First-principles data

Within HSE06, Y$_{2}$Zr$_{4}$O$_{11}$ (Cm) is found to have a calculated direct band gap of 5.81 eV.